Computed values

formula  space group  theory  result
Mg2Au2Ga3  C2/m  r2SCAN  ε″ (interband, 3 eV) 14; ε″ (interband, 5 eV) 3.2
Sc8Te  I4/mmm  r2SCAN  electric field gradient V_zz at Te -3.96 ×10²¹ V/m²; η of the EFG at Te 0.00